When Ga1 In1 N1 Sb1 in R3m is calculated with PBEsol, the volume is 21 Å³/atom.